| Compound | Case | Method | Remark | Result |
|---|---|---|---|---|
| Al(Me-amd)(CH3) adsorbed on Al-terminated RuAl(100) | Me-amd: N,N'-dimethylacetamidinate | rev-vdW-DF2 | - | shortest adsorbate-surface Al-Al bond length 2.58 Å; minimum bond length from adsorbed-species nitrogen to surface aluminum 2.03 Å; minimum bond length from adsorbed-species carbon to surface aluminum 2.04 Å; maximum Al-C bond length within the adsorbate 2.50 Å; maximum Al-N bond length within the adsorbate 1.96 Å; maximum C-N bond length within the adsorbate 1.56 Å |
| atomic Al adsorbed on Al-terminated θ-CuAl2(001) precovered with 2.7 dmap per nm² | 1.83 nm² cell, dmap: 1-dimethylamino-2-propoxide | rev-vdW-DF2 | the surface itself rearranges; the search may have missed a lower arrangement of the layer | shortest adsorbate-surface Al-Al bond length 2.51 Å; minimum bond length from adsorbed-species aluminum to surface copper 2.81 Å |
| Al(C2H5)Cp adsorbed on Al/Sc-terminated Al3Sc(111) | - | rev-vdW-DF2 | some starts fell apart, so it may be short-lived | shortest adsorbate-surface Al-Al bond length 2.59 Å; minimum bond length from adsorbed-species aluminum to surface scandium 2.83 Å; minimum bond length from adsorbed-species carbon to surface scandium 2.76 Å; maximum Al-C bond length within the adsorbate 2.52 Å; d_max(C-C) within the adsorbate 1.54 Å |
| AlHI/Al3Ta(110) (Al-terminated) | - | rev-vdW-DF2 | - | shortest adsorbate-surface Al-Al bond length 2.62 Å; minimum bond length from adsorbed-species aluminum to surface tantalum 2.63 Å; minimum bond length from adsorbed-species hydrogen to surface aluminum 1.81 Å; r(Al–H) within the adsorbate 1.76 Å; r(Al–I) within the adsorbate 2.53 Å |
| AlH(CH3)2Cl adsorbate on γ-phase TiAl(110) with Al termination | - | rev-vdW-DF2 | a bond is so stretched that an adsorbate may be little more than its pieces; some starts fell apart, so it may be short-lived | shortest adsorbate-surface Al-Al bond length 2.76 Å; minimum bond length from adsorbed-species aluminum to surface titanium 2.79 Å; minimum bond length from adsorbed-species carbon to surface aluminum 2.20 Å; minimum bond length from adsorbed-species hydrogen to surface titanium 1.86 Å; maximum Al-C bond length within the adsorbate 2.19 Å; r(Al–Cl) within the adsorbate 2.20 Å |
| Al(N(CH3)2)(C2H5)2 adsorbed on Al-terminated Al3Ti(110) | - | rev-vdW-DF2 | some starts fell apart, so it may be short-lived | shortest adsorbate-surface Al-Al bond length 2.81 Å; minimum bond length from adsorbed-species aluminum to surface titanium 3.29 Å; minimum bond length from adsorbed-species nitrogen to surface aluminum 2.00 Å; maximum Al-C bond length within the adsorbate 2.03 Å; d_max(C-C) within the adsorbate 1.54 Å; r(Al–N) within the adsorbate 1.99 Å |
| AlH3(N(CH3)3) adsorbed on Al/Ni-terminated NiAl(110) precovered with 12.8 Al per nm² | 0.94 nm² surface supercell | rev-vdW-DF2 | - | shortest adsorbate-surface Al-Al bond length 2.75 Å; minimum bond length from adsorbed-species hydrogen to surface aluminum 1.72 Å; r(Al–N) within the adsorbate 2.12 Å; r(C–N) within the adsorbate 1.49 Å; maximum Al-H bond length within the adsorbate 1.79 Å |
| Al(N(CH3)2)2(acac)/IrAl(110) (Al/Ir-terminated) | acac: acetylacetonate | rev-vdW-DF2 | - | shortest adsorbate-surface Al-Al bond length 3.09 Å; minimum bond length from adsorbed-species carbon to surface iridium 2.16 Å; minimum bond length from adsorbed-species oxygen to surface aluminum 1.89 Å; minimum bond length from adsorbed-species nitrogen to surface iridium 2.25 Å; d_max(C-C) within the adsorbate 1.52 Å; maximum Al-O bond length within the adsorbate 1.81 Å |